3C-silicon carbide, copper incorporated on the carbon sublattice (Cu_C) by DFT (r2SCAN) → minimum Cu–C interatomic distance in charge state +3 2.12 Å, displacement of Cu from the lattice site in charge state +3 1.36 Å, minimum Cu–Si interatomic distance in charge state +2 2.15 Å, displacement of Cu from the lattice site in charge state +2 0.19 Å